First-principles data

splitting of surface-bound (CH3)2NNH2 into surface-bound CH3N(CH2)NH2 and H on the molybdenum (110) surface already carrying 2.3 cyclopentadienyl ligands per square nanometer, supercell area of 1.75 nm²; rev-vdW-DF2; r(C···H) of the scissile bond in the transition structure 1.40 Å; magnitude of the imaginary frequency at the transition state in the rigid-slab approximation 1060 cm⁻¹; Bader charge on the adsorbate in the transition state (net) -0.31 e; ZPVE correction to the forward barrier height -0.15 eV
(CH3)2NNH2(ads) → CH3N(CH2)NH2(ads) + H(ads) on Ir(111) at a NH precoverage of 7.8 nm⁻², supercell area of 1.03 nm²; rev-vdW-DF2 (remark: the layer has a lower arrangement that the search missed); r(C···H) of the scissile bond in the transition structure 1.53 Å; magnitude of the imaginary frequency at the transition state in the rigid-slab approximation 891 cm⁻¹; Bader charge on the adsorbate in the transition state (net) -0.06 e; ZPVE correction to the forward barrier height -0.16 eV
step from cyclo[CH(O)CHCH2CH2CHCH]* and O* (initial state) to cyclo[CH(O)CHCHCH2CHCH]* and OH* (final state) on the Rh(100) facet; rev-vdW-DF2; r(C···H) of the scissile bond in the transition structure 1.33 Å; forming H-O bond distance at the TS 1.21 Å; magnitude of the imaginary frequency at the transition state in the rigid-slab approximation 1259 cm⁻¹; Bader charge on the adsorbate in the transition state (net) -1.07 e; ZPVE correction to the forward barrier height -0.18 eV